First-principles data

formula  system  theory  remark  result
In-Ga-O in the amorphous phase (In:Ga at. ratio 1:1)  O atom (bonded to 2 In and 2 Ga; 3.53 Å from the defect) at an O vacancy holding one H (charge +1; as H on metal; the missing O was bonded to 2 In and 2 Ga; nearest metals Ga at 2.1 Å, In at 2.2 Å, Ga at 2.4 Å, In at 2.9 Å and In at 3.4 Å)  HSE06 on r²SCAN geometries  such values missed their lab check; a learned potential made the glass; the structure isn't a minimum in HSE06  ¹⁷O C_Q -3.42 MHz
Ga-Zn-O in the amorphous phase (Ga:Zn at. ratio 1:5)  O atom (bonded to 4 Zn; 3.82 Å from the defect) at interstitial H (charge -1; as a hydroxyl; nearest metals Zn at 2.2 Å, Zn at 2.4 Å, Zn at 2.4 Å, Zn at 2.4 Å and Zn at 2.8 Å)  LAK on r²SCAN geometries  such values missed their lab check; a learned potential made the glass; it may ionize in a larger cell; metals trap two of the electrons, and in HSE06 such forms are almost never as stable as charge +1; includes a lasting rearrangement of the glass; the sign means little, as η is near 1  ¹⁷O C_Q 1.76 MHz
a-InGaZnO (In:Ga:Zn = 1:1:2)  O atom (bonded to 1 In, 1 Ga and 1 Zn; 3.41 Å from the defect) at an O vacancy holding two H (charge +2; as one H on metal and a hydroxyl; the missing O was bonded to 1 Ga and 2 Zn; nearest metals Ga at 1.9 Å, Zn at 2.0 Å, Zn at 2.5 Å, Ga at 3.3 Å and Zn at 3.4 Å)  LAK on r²SCAN geometries  such values missed their lab check; a learned potential made the glass; the sign means little, as η is near 1  ¹⁷O C_Q 4.28 MHz
a-InGaZnO (In:Ga:Zn = 4:2:3)  O atom (bonded to 1 Ga and 2 Zn; 3.63 Å from the defect) at an O vacancy (charge 0; the missing O was bonded to 2 In and 2 Zn; nearest metals Zn at 1.8 Å, In at 1.9 Å, Zn at 2.1 Å, In at 2.4 Å and Ga at 3.4 Å)  DFT-r2SCAN  such values missed their lab check; a learned potential made the glass  ¹⁷O C_Q 4.54 MHz; electric-field-gradient (EFG) asymmetry η 0.81
In-Zn-O in the amorphous phase (In:Zn at. ratio 1:5)  O atom (bonded to 4 Zn; 3.35 Å from the defect) at an O vacancy (charge +2; the missing O was bonded to 1 In and 3 Zn; nearest metals Zn at 2.4 Å, Zn at 2.5 Å, Zn at 2.7 Å, Zn at 3.1 Å and In at 3.1 Å)  HSE06 on r²SCAN geometries  such values missed their lab check; a learned potential made the glass; includes a lasting rearrangement of the glass  ¹⁷O C_Q 2.40 MHz
amorphous In-Ga-Zn oxide (In:Ga:Zn = 1:4:1)  O atom (bonded to 1 Ga and 2 Zn; 3.89 Å from the defect) at an O vacancy (charge 0; the missing O was bonded to 1 In, 1 Ga and 1 Zn; nearest metals In at 2.3 Å, Zn at 2.3 Å, Ga at 2.6 Å, Ga at 2.6 Å and Zn at 3.2 Å)  HSE06 on r²SCAN geometries  such values missed their lab check; a learned potential made the glass; it may ionize in a larger cell; includes a lasting rearrangement of the glass  ¹⁷O C_Q -4.48 MHz
Ga-Zn-O in the amorphous phase (Ga:Zn at. ratio 5:1)  O atom (bonded to 3 Ga; 2.98 Å from the defect) at an O vacancy (charge +2; the missing O was bonded to 3 Ga; nearest metals Ga at 2.2 Å, Ga at 2.5 Å, Ga at 2.6 Å, Ga at 3.1 Å and Zn at 3.1 Å)  HSE06 on r²SCAN geometries  such values missed their lab check; a learned potential made the glass  ¹⁷O C_Q 6.23 MHz
a-InGaZnO (In:Ga:Zn = 2:1:3)  O atom (bonded to 2 In and 2 Zn at 1.98 to 2.23 Å), melt-quench model no. 3, without defects  HSE06 on r²SCAN geometries  such values missed their lab check; a learned potential made the glass  ¹⁷O C_Q -2.79 MHz
a-InGaZnO (In:Ga:Zn = 2:3:1)  O atom (bonded to 2 In, 1 Ga and 1 Zn; 3.25 Å from the defect) at an O vacancy with one H 2.9 Å away (charge -1; as H on metal; the missing O was bonded to 2 In and 2 Ga; the metals nearest to the vacant site are Zn at 0.9 Å, In at 2.2 Å, In at 2.4 Å, Ga at 2.6 Å and Zn at 3.4 Å)  DFT-r2SCAN  such values missed their lab check; a learned potential made the glass; metals trap two of the electrons, and in HSE06 such forms are almost never as stable as charge +1  ¹⁷O C_Q -3.31 MHz; electric-field-gradient (EFG) asymmetry η 0.52
non-crystalline In2O3  O atom (bonded to 3 In; 2.72 Å from the defect) at interstitial H (charge +1; as a hydroxyl; nearest metals In at 2.6 Å, In at 2.7 Å, In at 2.8 Å, In at 2.9 Å and In at 2.9 Å)  HSE06 on r²SCAN geometries  such values missed their lab check; a learned potential made the glass  ¹⁷O C_Q 5.26 MHz
a-InGaZnO (In:Ga:Zn = 3:2:1)  O atom (bonded to 4 In at 2.11 to 2.40 Å), melt-quench model no. 7, without defects  DFT-r2SCAN  such values missed their lab check; a learned potential made the glass  ¹⁷O C_Q -2.82 MHz; electric-field-gradient (EFG) asymmetry η 0.43
In-Ga-O in the amorphous phase (In:Ga at. ratio 1:5)  O atom (bonded to 1 In and 2 Ga at 1.83 to 2.16 Å), melt-quench model no. 8, without defects  DFT-r2SCAN  such values missed their lab check; a learned potential made the glass  ¹⁷O C_Q 5.84 MHz; electric-field-gradient (EFG) asymmetry η 0.13
a-InGaZnO (In:Ga:Zn = 3:1:1)  O atom (bonded to 2 In and 1 Zn; 3.01 Å from the defect) at an O vacancy (charge +2; the missing O was bonded to 3 In; nearest metals In at 2.4 Å, In at 2.5 Å, In at 3.0 Å, Zn at 3.1 Å and In at 3.2 Å)  HSE06 on r²SCAN geometries  such values missed their lab check; a learned potential made the glass  ¹⁷O C_Q 6.19 MHz
amorphous In-Ga oxide (In:Ga = 3:1)  O atom (bonded to 3 In and 1 Ga at 1.90 to 2.35 Å), defect-free, quenched sample 8  HSE06 on r²SCAN geometries  such values missed their lab check; a learned potential made the glass  ¹⁷O C_Q 1.61 MHz
a-InGaZnO (In:Ga:Zn = 10:1:1)  O atom (bonded to 2 In and 1 Zn; to 3 In and 1 Zn without the defect; 3.30 Å from the defect) at an O vacancy (charge +2; the missing O was bonded to 2 In and 1 Zn; nearest metals Zn at 1.7 Å, In at 2.5 Å, In at 2.6 Å, In at 3.4 Å and In at 3.5 Å)  HSE06 on r²SCAN geometries  such values missed their lab check; a learned potential made the glass  ¹⁷O C_Q 5.06 MHz
Ga-Zn-O in the amorphous phase (Ga:Zn at. ratio 1:2)  O atom (bonded to 4 Zn; 3.11 Å from the defect) at an O vacancy (charge +2; the missing O was bonded to 2 Ga and 2 Zn; nearest metals Zn at 2.1 Å, Ga at 2.2 Å, Ga at 2.5 Å, Zn at 2.6 Å and Zn at 3.1 Å)  HSE06 on r²SCAN geometries  such values missed their lab check; a learned potential made the glass; includes a lasting rearrangement of the glass  ¹⁷O C_Q 2.00 MHz
low-density a-InGaZnO4 model with ρ = 5.24 g·cm⁻³  O atom (bonded to 1 In, 1 Ga and 1 Zn; 2.75 Å from the defect) at interstitial H (charge +1; as a hydroxyl; nearest metals Zn at 2.4 Å, Zn at 2.4 Å, Zn at 2.7 Å, In at 2.8 Å and Ga at 2.9 Å)  HSE06 on r²SCAN geometries  such values missed their lab check; a learned potential made the glass; includes a lasting rearrangement of the glass  ¹⁷O C_Q 5.39 MHz
amorphous In-Zn oxide (In:Zn = 1:3)  O atom (bonded to 1 In and 3 Zn; 3.03 Å from the defect) at interstitial H (charge +1; as a hydroxyl; nearest metals Zn at 2.3 Å, Zn at 2.4 Å, In at 2.7 Å, Zn at 2.9 Å and Zn at 3.2 Å)  DFT-r2SCAN  such values missed their lab check; a learned potential made the glass; includes a lasting rearrangement of the glass; the sign means little, as η is near 1  ¹⁷O C_Q -2.37 MHz; electric-field-gradient (EFG) asymmetry η 0.92
amorphous In-Zn oxide (In:Zn = 2:1)  O atom (bonded to 4 In at 2.08 to 2.37 Å), defect-free, quenched sample 3  DFT-r2SCAN  such values missed their lab check; a learned potential made the glass  ¹⁷O C_Q -2.37 MHz; electric-field-gradient (EFG) asymmetry η 0.56
a-InGaZnO (In:Ga:Zn = 3:1:2)  O atom (bonded to 2 In, 1 Ga and 1 Zn; 3.56 Å from the defect) at an O vacancy (charge +2; the missing O was bonded to 4 In; nearest metals In at 2.3 Å, In at 2.4 Å, In at 2.5 Å, In at 2.6 Å and Ga at 3.5 Å)  DFT-r2SCAN  such values missed their lab check; a learned potential made the glass  ¹⁷O C_Q 2.89 MHz; electric-field-gradient (EFG) asymmetry η 0.56
In-Zn-O in the amorphous phase (In:Zn at. ratio 1:1)  O atom (bonded to 2 In and 1 Zn; 3.61 Å from the defect) at interstitial H (charge +1; as a hydroxyl; nearest metals In at 2.4 Å, Zn at 2.4 Å, In at 2.7 Å, Zn at 2.7 Å and In at 2.7 Å)  LAK on r²SCAN geometries  such values missed their lab check; a learned potential made the glass  ¹⁷O C_Q 4.08 MHz
In-Ga-O in the amorphous phase (In:Ga at. ratio 2:1)  O atom (bonded to 2 In and 1 Ga; 3.67 Å from the defect) at an O vacancy (charge +2; the missing O was bonded to 2 In and 2 Ga; nearest metals In at 2.1 Å, Ga at 2.2 Å, In at 2.2 Å, Ga at 2.5 Å and Ga at 3.7 Å)  HSE06 on r²SCAN geometries  such values missed their lab check; a learned potential made the glass  ¹⁷O C_Q 5.29 MHz
amorphous Ga-Zn oxide (Ga:Zn = 2:1)  O atom (bonded to 3 Ga; 3.59 Å from the defect) at interstitial H (charge +1; as a hydroxyl; nearest metals Ga at 2.3 Å, Zn at 2.6 Å, Zn at 2.6 Å, Ga at 3.0 Å and Zn at 3.3 Å)  DFT-r2SCAN  such values missed their lab check; a learned potential made the glass  ¹⁷O C_Q 5.17 MHz; electric-field-gradient (EFG) asymmetry η 0.15
amorphous Ga-Zn oxide (Ga:Zn = 1:1)  O atom (bonded to 2 Ga and 2 Zn; 3.06 Å from the defect) at an O vacancy holding two H (charge 0; as two H on metals; the missing O was bonded to 2 Ga and 1 Zn; nearest metals Ga at 1.8 Å, Zn at 2.0 Å, Zn at 3.0 Å, Zn at 3.1 Å and Ga at 3.2 Å)  DFT-r2SCAN  such values missed their lab check; a learned potential made the glass; includes a lasting rearrangement of the glass  ¹⁷O C_Q 2.63 MHz; electric-field-gradient (EFG) asymmetry η 0.71
a-InGaZnO (In:Ga:Zn = 1:3:6)  O atom (bonded to 2 Ga and 1 Zn; 2.57 Å from the defect) at interstitial H (charge -1; as a hydroxyl; nearest metals Zn at 2.4 Å, In at 2.6 Å, Ga at 2.6 Å, Ga at 2.6 Å and Zn at 2.7 Å)  HSE06 on r²SCAN geometries  such values missed their lab check; a learned potential made the glass; metals trap two of the electrons, and in HSE06 such forms are almost never as stable as charge +1  ¹⁷O C_Q 5.22 MHz
amorphous In-Ga-Zn oxide (In:Ga:Zn = 1:2:1)  O atom (bonded to 2 In and 2 Zn; 3.71 Å from the defect) at interstitial H (charge +1; as a hydroxyl; nearest metals Ga at 2.4 Å, Ga at 2.8 Å, Ga at 2.8 Å, Zn at 2.8 Å and Ga at 2.9 Å)  LAK on r²SCAN geometries  such values missed their lab check; a learned potential made the glass; includes a lasting rearrangement of the glass  ¹⁷O C_Q 2.08 MHz
amorphous Ga2O3  O atom (bonded to 3 Ga; 3.64 Å from the defect) at interstitial H (charge -1; as a hydroxyl; nearest metals Ga at 2.3 Å, Ga at 2.5 Å, Ga at 2.7 Å, Ga at 2.8 Å and Ga at 3.0 Å)  DFT-r2SCAN  such values missed their lab check; a learned potential made the glass; metals trap two of the electrons; includes a lasting rearrangement of the glass  ¹⁷O C_Q 6.14 MHz; electric-field-gradient (EFG) asymmetry η 0.25
a-InGaZnO (In:Ga:Zn = 4:1:1)  O atom (bonded to 3 In and 1 Zn at 2.08 to 2.30 Å), melt-quench model no. 5, without defects  DFT-r2SCAN  such values missed their lab check; a learned potential made the glass  ¹⁷O C_Q 1.56 MHz; electric-field-gradient (EFG) asymmetry η 0.49
a-InGaZnO (In:Ga:Zn = 5:1:3)  O atom (bonded to 3 In and 1 Zn; 2.91 Å from the defect) at an O vacancy (charge +2; the missing O was bonded to 3 In and 1 Zn; nearest metals Zn at 2.1 Å, In at 2.5 Å, In at 2.6 Å, In at 2.8 Å and Zn at 3.1 Å)  DFT-r2SCAN  such values missed their lab check; a learned potential made the glass; includes a lasting rearrangement of the glass  ¹⁷O C_Q -3.22 MHz; electric-field-gradient (EFG) asymmetry η 0.30
In-Zn-O in the amorphous phase (In:Zn at. ratio 1:2)  O atom (bonded to 1 In and 3 Zn; 2.93 Å from the defect) at an O vacancy holding one H (charge +1; as H on metal; the missing O was bonded to 2 In and 2 Zn; nearest metals Zn at 1.9 Å, In at 2.1 Å, In at 2.2 Å, Zn at 2.7 Å and Zn at 3.4 Å)  HSE06 on r²SCAN geometries  such values missed their lab check; a learned potential made the glass; includes a lasting rearrangement of the glass  ¹⁷O C_Q -2.24 MHz